DFT results

When one additional H atom incorporated in an amorphous Ta$_{4}$N matrix (individual cell, minimum-energy site, local environment: Ta at 1.96, 2.00, 2.05, 2.06 Å) is calculated with DFT-r2SCAN (remark: a learned potential made the glass), the hydrogen vibrational wavenumber in the fixed host (lowest of three modes) is 911 cm^-1, the frozen-host H vibrational frequency ν$_{2}$ (second of three in ascending order) is 1164 cm^-1 and the highest of the three local vibrational mode (LVM) frequencies of H in the frozen host is 1205 cm^-1. When N-terminated ε-TaN(10$\bar{1}$1) with subsurface interstitial H (H in its lowest-energy position at 2.15–4.3 Å depth, 1.2 atoms nm⁻²) is calculated with rev-vdW-DF2, the ν$_{min}$(H) (lowest of 3 modes, fixed host) is 1183 cm^-1, the wavenumber ν̃ of the second highest of three localised hydrogen vibrations in a static lattice is 1208 cm^-1 and the largest of the three hydrogen vibration frequencies in the rigid-lattice approximation is 1453 cm^-1.